{"compound": "O vacancy in low-density a-InGaZnO4 (density 5.53 g/cm³)", "system": "structure 7, 168 atoms per cell, E_F = E_C, μ = ½E(O2)", "method": "r²SCAN", "remark": "a learned potential made the glass; not checked against measurements; corrected for the glass's own relaxation", "formation energy at the most stable site (charge 0) [eV]": 2.40}